Calculated properties

## SnSe$_2$, atomically thin sheet, on the lattice of SnS2
PBE+D3(BJ) results
CBM depth below vacuum: 4.94 eV